Computed values

β-Si3N4(0001) with 6.0 NH2 and 6.0 NH per nm², band of the antisymmetric deformation of CH3 bonded to C (mixed with the scissor of CH2 bonded to C and N; 2 modes per cell) at the reacting site after the step N-Hf(NH2)(NEtMe)2* + NH3 → N-Hf(NH2)2(NEtMe)* + HNEtMe (earlier: Hf(NEtMe)4 binds at N-H and loses NEtMe as HNEtMe, then NH3 replaces the grafted group's NEtMe with NH2, releasing HNEtMe), 1.5 nm² cell; rev-vdW-DF2 (remark: such values missed their lab check in r2SCAN+rVV10; the product may have lower forms); harmonic freq. (intensity-weighted avg.): 1442 cm-1
a-GaZnO (Ga:Zn = 5:1), O atom (bonded to 2 Ga and 1 Zn; 2.59 Å from the defect) at interstitial H (charge -1; as H on metal; nearest metals Ga at 1.6 Å, Ga at 2.3 Å, Ga at 2.8 Å, Ga at 2.9 Å and Zn at 3.0 Å); r2SCAN meta-GGA (remark: not checked against measurements; a learned potential made the glass; usually not the lowest form at this charge; without the cell's charged background, about 0.2 eV higher per unit of positive charge; with the core hole its sign may differ); O 1s BE shift (initial state only) vs. mean O BE of the defect-free film: -0.26 eV; O 1s binding energy shift without final-state effects, relative to the same atom in the absence of the defect: -0.52 eV
Me3SiH/bare Pd(111), coverage 0.95 per nm², intact; r²SCAN+rVV10 (remark: at best metastable, as a reacted form is lower in r2SCAN+rVV10); Bader net charge on the adsorbed molecule or its fragments: 0.02 e; change in work function on adsorption (ΔΦ): -0.30 eV
HfO2 (Pca21), Zr–Ta defect pair (Zr_Hf–Ta_Hf), charge -1, spin 1, about C1 symmetry, nucleus: O with 2 Hf at 2.03 to 2.10 Å and 1 Zr at 2.16 Å, 3.56 Å from the atom with the most spin; DD-PBE0 on HSE06 geometries (remark: the electron may be partly the host's own); a_iso(¹⁷O): -5.68 MHz; ¹⁷O anisotropic HFCC A_aniso (A∥ = A_iso + 2A_aniso): -1.27 MHz; eQV_zz/h at the ¹⁷O nucleus: 1.62 MHz; local spin population from Voronoi analysis: 0.030 electrons
glassy Y2Si2O7, one Ne atom, at one cell's lowest site, centred 2.56 Å from the nearest atom of the undisturbed glass, closest contact Ne to O 2.64 Å; PBE0-D3(BJ) on r²SCAN+rVV10 geometries (remark: not checked against measurements; a learned potential made the glass); gas insertion energy E_ins (w.r.t. the free gas, negative for binding): 0.11 eV
O-site vacancy in 5:1 In:W amorphous oxide (cation atomic ratio), mean over sites, Fermi level at the conduction band minimum, against ½O2; HSE06 hybrid DFT (remark: a learned potential made the glass; not checked against measurements; single trapped electrons weren't searched, and may be lower in hybrids; at some sites another trap is over 1 eV lower); formation energy in charge state 0: 3.52 eV
hydroxylated wurtzite ZnO(0001), with 5.6 bridging OH per nm², Ga atom (in CH4GaO; bonded to O and C, and to 2 O of the surface) of the adsorbed product of the step O-GaMe2* + H2O → O-GaMe(OH)* + CH4 (earlier: GaMe3 binds at O-H and loses Me as CH4), coverage 0.92 per nm²; r²SCAN on r²SCAN+rVV10 geometries (remark: the slab has an unscreened polarization field; the product may have lower forms); ground-state Bader charge of Ga: 1.68 e; QTAIM charge of Ga in the presence of the core hole, including the hole's charge: 2.02 e; extra electrons in the adsorbate's Bader volumes with the core hole relative to the ground state (overestimate of charge transfer): 0.36
gas-phase oxidative addition Ir(MeCp) + Cl2 → Ir(MeCp)Cl2; CCSD(T)//ωB97X-D3(BJ) (remark: the same calculation in ωB97M-V missed its lab check on transition metals' reaction enthalpies; strong spin-orbit coupling is left out); 298 K reaction enthalpy: -607.1 kJ/mol